Simulation summary

Calculations on Mo5Ge3 in I4/mcm, #140 (+1.5% shear strain between [100] and [001]) with DFT-r2SCAN yield a density of states within about 0.4 eV of the Fermi level of 0.634 states/eV per atom, an energy relative to the unstrained cell of 0.972 meV/atom and a shear stress of 1.395 GPa.
With r2SCAN+D3(BJ), we obtain for gamma-SeO2 (-3% biaxial strain in the (001) plane) a hole mass (harmonic mean over directions) of 2.359 m_e, an energy relative to the unstrained cell of 8.932 meV/atom and a mean in-plane stress, positive in tension of -3.337 GPa.
Calculations on delafossite AgInO2 with optPBE-vdW yield an energy of formation of -1.2 eV/atom.
With SOGGA, we obtain for TaMo5W3 in Imm2 a density of states within about 0.2 eV of the Fermi level of 0.450 states/eV per atom.
Calculations on wurtz-kesterite Ag2ZnSiS4 (-1.5% uniaxial strain along [010]) with SCAN0 yield a calculated smallest direct gap of 3.991 eV. In the lab, unstrained Ag2ZnSiS4 (Pc) shows an optical gap of 3.28 eV.
With B3PW91, we obtain for MgSnP2O8 in C2/m (-0.5% biaxial strain in the (010) plane) a calculated band gap of 5.2 eV.
With DFT-HSE06, we obtain for Ag2CdSiO4 in I-4, #82 a calculated smallest direct gap of 2.192 eV.
Calculations on CoCu6 in R-3 with PET-OMat-S (machine-learned potential) yield an elastic constant C44 of 48.75 GPa, a Poisson's ratio (Hill average) of 0.332, a longitudinal speed of sound in a polycrystal of 5.014 km/s, a transverse speed of sound in a polycrystal of 2.515 km/s and an elastic Debye temperature of 370.6 K.
Calculations on Na2LaYS4 in I-4m2 with PET-MAD-S 1.6 (machine-learned potential) yield a lowest optical phonon at the zone centre (negative if imaginary) of 90.29 cm⁻¹.
With DFT-HSE06, we obtain for K2Sb2TeSe3 in P1, #1 a calculated smallest direct gap of 1.848 eV.
With DFT-r2SCAN, we obtain for NiRuF6 in P312 (-2% uniaxial strain along [1-100]) a density of states within about 0.2 eV of the Fermi level of 0.620 states/eV per atom, a spin polarisation near the Fermi level of -100 %, a largest spin moment on one atom of 1.770 μB, an energy relative to the unstrained cell of 1.457 meV/atom and a uniaxial stress, positive in tension of -1.695 GPa.
Calculations on chalcopyrite-type ZnSnSb2 with DFT-HSE06 yield an energy of formation of -0.1 eV/atom.